orthorhombic GaS (space group Pnnm)
functional: PET-OMAD-S (machine-learned potential)
E<sub>f</sub>: -0.60 eV/atom
measured: GaS (P63/mmc): formation enthalpy = -209.3 kJ/mol (298 K)

GaPS2TeSe (space group P1)
functional: r²SCAN
E<sub>f</sub>: -0.36 eV/atom